- CsCl-type iron monoaluminide: LDA magnetization M 0.30 μB/atom
- NiPdGeSi in Pm, neutral Ge-on-Pd antisite (site 1 of 2), 32-atom cell, from the pure elements: RPBE (remark: doubtful: it includes the strain energy of another functional's geometry) formation energy E_f 2.95 eV
- FeI2 in P-3m1, neutral I vacancy, 24-atom cell, I-rich: optB88-vdW (remark: doubtful: it includes the strain energy of another functional's geometry) formation energy E_f 1.86 eV
- CoNaF4 in Cmmm, (010) surface, 7.1 Å film: PBEsol+U γ_surf 0.23 J m⁻²